First-principles data

When neutral nickel on the aluminum site (10-fold site) in MgNi4Al8 (space group C2/m, #12) (cell size N_atoms = 26) is calculated with MGGAC, the D(E) averaged from about 0.4 eV below to about 0.4 eV above EF is 0.344 states/eV per atom.
When molybdenum at the tantalum position (site 3 of 3) in VTa3NbC5 (space group R3m, #160) (16.7% Mo substitution) is calculated with r²SCAN-L, the D(E) averaged from about 0.4 eV below to about 0.4 eV above EF is 0.423 states/eV per atom.
We ran r²SCAN+D3(BJ) on a neutral platinum monovacancy (14-fold site) in Sc5IrPt4 (space group P4/mmm, #123) (cell size N_atoms = 40) and found that its D(E) averaged from about 0.4 eV below to about 0.4 eV above EF is 0.586 states/eV per atom.
When neutral interstitial carbon in Fe3Pt4PdNi4 (space group Pm, #6) (cell size N_atoms = 24) is calculated with DFT-PBEsol, the D(E) averaged from about 0.4 eV below to about 0.4 eV above EF is 0.961 states/eV per atom, the spin polarization near the Fermi level is -47.43 %, the net μ_spin per cell is 25.14 μB and the max. atomic spin moment ms is 3.094 μB.
When a neutral scandium monovacancy in Sc2Ir5B2Si (space group P4/mbm, #127) (cell size N_atoms = 40) is calculated with hybrid DFT (HSE06), the D(E) averaged from about 0.4 eV below to about 0.4 eV above EF is 0.198 states/eV per atom.
We ran DFT-PBEsol on a neutral Ru vacancy (14-fold site) in Ru3PtGa4 (space group R-3m) (32-atom cell) and found that its D(E) averaged from about 0.4 eV below to about 0.4 eV above EF is 0.424 states/eV per atom.
We ran r²SCAN+rVV10 on MgSc5Cu3Ni3 (space group Imm2) and found that its D(E) averaged from about 0.4 eV below to about 0.4 eV above EF is 0.624 states/eV per atom.
When a neutral Mo vacancy (site 1 of 2) in NbMo5Pt2 (space group P-4m2) (32-atom cell) is calculated with r²SCAN+SOC, the D(E) averaged from about 0.4 eV below to about 0.4 eV above EF is 0.989 states/eV per atom.
When a neutral Sn-on-Pt antisite in Pt2Pd8Sn (space group P-1) (33-atom cell) is calculated with hybrid DFT (HSE06), the D(E) averaged from about 0.4 eV below to about 0.4 eV above EF is 0.670 states/eV per atom.
We ran DFT-PBEsol on calcium at the iridium position in D019 MoIr3 (sublattice concentration 1/18) and found that its D(E) averaged from about 0.4 eV below to about 0.4 eV above EF is 0.686 states/eV per atom.
We ran DFT (r2SCAN) on a neutral niobium monovacancy (next to 2 Ge, 2 Nb, 6 Si and 2 Ti) in Ti4Nb4Si5Ge3 (space group Pm, #6) (cell size N_atoms = 32) and found that its D(E) averaged from about 0.4 eV below to about 0.4 eV above EF is 0.557 states/eV per atom.
When Al substituting for Ga (4-fold site) in Sr2Ni4Ga3Sn (space group C222) (1 in 9) is calculated with DFT-PBEsol, the D(E) averaged from about 0.4 eV below to about 0.4 eV above EF is 0.598 states/eV per atom.